[HSE06 on r²SCAN geometries] amorphous Ga2O3, Ga atom (bonded to 4 O; 3.71 Å from the defect) at interstitial H (charge +1; as a hydroxyl; nearest metals Ga at 2.4 Å, Ga at 2.4 Å, Ga at 2.6 Å, Ga at 2.7 Å and Ga at 3.4 Å) (remark: such values missed their lab check; a learned potential made the glass): gallium-71 quadrupolar coupling C_Q = 11.2 MHz